Computed values

formula; symmetry; functional; result
K₂AgH₃; Cmce; DFT (r2SCAN); VB1–VB2 splitting 0.00 eV
MnCu₂Zn₈; P-1; DFT (r2SCAN); net spin moment 0.0 μ_B/atom
KMnScTe₃; Cmcm; hybrid DFT (HSE06); "calculated lowest direct bandgap 1.90 eV; calculated E_g (with SOC) 1.69 eV"
GdRu₂SiC; Cmcm; DFT (r2SCAN); "logarithmic derivative of the magnetic moment with respect to volume 0.02; K 190 GPa"
CdUO4; R-3m; DFT (r2SCAN); bulk modulus 170 GPa
Sr₂LaSbO₆; R-3; DFT (r2SCAN); "elastic constant C11 221 GPa; elastic constant C12 105 GPa; elastic constant C13 76.8 GPa; elastic constant C33 186 GPa; elastic constant C44 44.6 GPa; elastic constant C14 -20.6 GPa"
Cr₂Rh₅Ir; Pbam; DFT (r2SCAN); "largest spin magnetic moment in an atom-centered sphere 2.78 μB; energy of the most stable non-altermagnetic spin configuration with respect to the most stable altermagnetic one -112 meV per magnetic atom"
Y2Ti3Si4; P21/c; DFT (r2SCAN); "electric field gradient V_zz at Y 4.16 ×10²¹ V/m²; (V_xx − V_yy)/V_zz at the Y site 0.41"
Ta₃SeCl₇; P3m1; r2SCAN+rVV10; VB1–VB2 splitting 0.04 eV
Rb3Pb2NpTe6; C2/m; hybrid DFT (HSE06); calculated E_gap 0.0 eV
Tl2Mn(SeO4)2·6H2O; P21/c; r2SCAN+U; elastic constant C46 0.5 GPa
Cm₄Rh₃Cu; Pmm2; DFT (r2SCAN); "per-atom electron population of the occupied Cu(3d) states 9.7; mean energy of the filled copper 3d states measured from the Fermi level -3.46 eV"